Computed values

With HSE06 hybrid DFT, we obtain for La on Zr's site next to a vacancy of O in HfZrO4 (Pc) (polar orthorhombic phase, Hf and Zr in alternate (001) planes, charge 0, spin 1/2, on the O site with 1 Hf and 2 Zr at a mean 2.11 Å, about C1 symmetry, nucleus: O with 2 Zr at 2.13 to 2.27 Å and 2 Hf at 2.14 to 2.17 Å, 2.17 Å from the atom with the most spin) a p-orbital spin population in the atom's PAW sphere of 0.004 electrons.

With rev-vdW-DF2, we obtain for Co(Me-amd)2 adsorbed on Co/Si-terminated CoSi(100) precovered with 10.2 H per nm² (1.56 nm² cell, Me-amd: N,N'-dimethylacetamidinate) (remark: this method missed its lab check on clean surfaces) an adsorbate binding energy (negative = attractive) of -3.25 eV and a ΔE_ads relative to the clean surface (positive = weaker adsorption) of 1.61 eV.

Calculations on dissociation of adsorbed CH3OH into adsorbed CH3 and OH on Ru(0001) with 1.9 cyclopentadienyl (Cp) per nm² already adsorbed (lateral cell area: 1.59 nm²) with r2SCAN+rVV10//rev-vdW-DF2 (remark: the same calculation in rev-vdW-DF2 missed its lab check on clean surfaces' barriers; the clean surface's cell may differ in width) yield a coverage-induced shift of the transition-state energy from its clean-surface value, both relative to the gas phase of 0.13 eV.

Calculations on the reaction F(g) → F(surface) on F/Pd(111) with 5.1 F atoms nm⁻² adsorbed on the originally clean surface (A = 0.79 nm² per surface cell) with r2SCAN+rVV10 (remark: this method missed its lab check; its electronic state is in doubt; r2SCAN+rVV10's magnetism here may be an artefact) yield an average ΔE of reaction over the coverage range from zero to the present coverage of -3.32 eV.